Simulation summary

compound	case	theory	remark	free-surface segregation energy from an interstitial site in bulk Cu (negative if bound) (solute on the MoS2 fracture surface) [eV]
O at the coincidence interface of Cu(111) with two sheets of 2H-MoS2	solute coverage 1 atom per 1.04 nm², 19:12 coincidence cell, 6.6° rotation, MoS2 strained -0.2% and -0.2%	r2SCAN+rVV10	not checked against measurements; an idealized interface, with no sites tried inside the MoS2; includes a transfer of charge that parted faces wouldn't have	-0.58